Formula	Symmetry	System	Functional	Remark	Result
polar o-ZrO2 with 6.25% of the cations replaced by Sn	-	epitaxially strained to the (001) plane of the polar phase at 0% biaxial strain, in its own lowest-energy orientation, single Zr30Sn2O64 SQS	r2SCAN+rVV10	not checked against measurements	smallest of the three pseudocubic lattice parameters 5.057 Å; intermediate pseudo-cubic cell parameter 5.084 Å; long-axis lattice parameter of the pseudocubic cell 5.275 Å
ordered AlSb0.5As0.5	P-4m2	nitrogen at an interstitial site (N(i)), ordered phase of the alloy, optimal growth conditions for incorporation, N chemical potential -2.87 eV relative to its elemental reference	r2SCAN+rVV10 with HSE06 band edges	a lower state may be missing; the defect may not keep this charge in a larger cell; not checked against measurements	defect formation energy of the +2 charge state for EF at the valence band edge 4.07 eV